Simulation summary

VSn2S2Se4 (space group Cm), sheet, 2 layers by rVV10 => electronic density of states near the Fermi level (within about 0.2 eV) 0.384 states/eV per atom, spin polarization near EF 47.30 %, highest spin magnetic moment among all atomic sites 0.816 μB
Ti2NbGe2 (space group P4/mbm), (100) surface, d_slab = 10.2 Å by HSE06 (remark: doubtful: it includes the strain energy of another functional's geometry) => surface formation energy 2.54 J m⁻²